Calculated properties

* diamond cubic Si, C-Au pair (C_i–Au_Si), charge -2, spin 1/2, about Cs symmetry, nucleus: C with 3 Si at 1.81 to 1.86 Å, part of the defect and with the most spin: r²SCAN on HSE06 geometries (remark: another electronic state than HSE06's) Voronoi spin population of the atom 0.157 electrons